Formula & Space group & System & Theory & Remark & Result & observed \\
\hline
H6Cu3ZnO6Cl2 & P-3m1 & Ag substituting for Cu, 1 in 6 & HSE06 hybrid DFT & doubtful: the moment doesn't fit the electron count, so bands are partly filled on this k-mesh & calculated max. energy gap near E$_F$ 2.082 eV; calculated HOMO-LUMO gap 0.000 eV; net magnetic moment of the simulation cell (spin only) 5 μB; largest single-site spin moment (m$_{max}$) 0.744 μB & - \\
orthorhombic Cu$_3$HfZr & Cmcm & (001)-oriented surface, film thickness 8.4 Å & r2SCAN meta-GGA & - & calculated energy band gap 0.00 eV & - \\
chalcopyrite AlCuS$_2$ & - & Bi at the S position, substitution level 1/16 & r2SCAN meta-GGA & - & lattice constant a 5.352 Å; c-axis lattice parameter 10.59 Å; avg. dopant–NN distance (4 neighbors) 2.614 Å; relative change in mean atomic volume 3.276 % & - \\
tetragonal AlAuNb & I4mm & - & GGA-PBEsol & - & c$_{13}$ 147.8 GPa; c$_{33}$ 199.1 GPa; c$_{44}$ 111.8 GPa; Hill-averaged Poisson ratio 0.334; longitudinal wave speed c$_L$ in a polycrystal 4.857 km/s; transverse elastic wave velocity in the polycrystal 2.423 km/s & - \\
trigonal Ag$_2$AuIn & P$\bar{3}$m1 & neutral missing Au atom, 36-atom cell, chemical potentials of the pure elements & r2SCAN meta-GGA & - & E$_{form}$ 0.87 eV & - \\
tetragonal GeNSc$_3$ & P4/mbm & (100)-oriented surface, film thickness 6.1 Å & HSE06 hybrid DFT & - & calculated energy band gap 0.00 eV & - \\
monoclinic PdPtSe$_2$Te$_2$ & Pc & (010)-oriented surface, film thickness 6.5 Å & rVV10 & - & E$_{vac}$ − E$_{VBM}$ 5.10 eV & - \\
monoclinic Ba$_6$SSe$_5$ & C2/m & Sb at the Se position (site 2 of 3), substitution level 1/20 & GGA-PBEsol & - & net magnetic moment of the simulation cell (spin only) 1 μB; largest single-site spin moment (m$_{max}$) 0.531 μB & - \\
LaLuO3 & Pnma & Y substituting for Lu, 1 in 8 & r2SCAN+rVV10 & - & calculated max. energy gap near E$_F$ 4.747 eV; calculated HOMO-LUMO gap 4.747 eV & undoped LaLuO3 (perovskite, Pnma): optical gap = 5.6 eV \\
Be2SnSiSbAs3 & P1 & - & GGA-PBEsol & - & Voigt–Reuss–Hill shear modulus 44.32 GPa; E$_{VRH}$ 109.4 GPa; maximum phonon frequency at Γ (simulation cell) 550.1 cm⁻¹; energy relative to the composition-weighted average of Be$_2$SnSiAs$_4$ and Be$_2$SnSiSb$_4$ in their I$\bar{4}$ forms 17.89 meV per atom; Hill-averaged Poisson ratio 0.234; longitudinal wave speed c$_L$ in a polycrystal 5.103 km/s & - \\
tetragonal PdPt$_4$Zn$_5$ & P4/mmm & - & GGA-PBEsol & without LO-TO splitting & highest-frequency Γ mode without LO–TO splitting 220 cm⁻¹ & - \\
orthorhombic Al$_6$Mn & - & Si at the Al position (site 2 of 3), with 8.33% silicon & WC & - & average DOS within approximately ±0.4 eV of the Fermi level 0.349 states/eV per atom & - \\
Y$_2$O$_2$BrI & P4mm & - & LDA (VWN) & doubtful & hole eff. mass (directional harmonic avg.) 0.703 m_0 & - \\
V4Mo3 & R-3m & (0001) surface, 12.4 Å film & rMS-RPBEl & - & average DOS within approximately ±0.2 eV of the Fermi level 0.964 states/eV per atom & - \\
monoclinic Ba$_2$CaMgN$_8$ & C2 & - & r2SCAN meta-GGA & - & average DOS within approximately ±0.4 eV of the Fermi level 0.500 states/eV per atom & - \\
trigonal Cd$_2$Hg$_2$SSe$_3$ & P3m1 & - & MACE-MPA-0 (machine-learned potential) & without LO-TO splitting & highest-frequency Γ mode without LO–TO splitting 242 cm⁻¹ & - \\